DFT results

Task: estimate the HISS result for a defect pair of a vacancy on the indium sublattice and a zinc-on-indium substitution in cubic indium oxide (on the In site with 6 O neighbours at a mean 2.18 Å and the In site with 6 O neighbours at a mean 2.19 Å, net spin 0 μB at charge -2 and 1 μB at charge -3, in a metastable form at charge -2) (remark: one charge is never the lowest (negative U); a lower electronic state was found; the pair isn't bound at some charges; one vibration describes it poorly; the host also self-traps holes; from an extrapolated curve; such barriers missed their lab check, and real ones can be far lower).
Answer: Marcus barrier for hole capture in charge state -3 0.09 eV